First-principles data

Calculations on MgLiCuSiSTe3 in P1 with PBEsol yield a mean interatomic distance between lithium and its 4 nearest neighbouring atoms of 2.624 Å.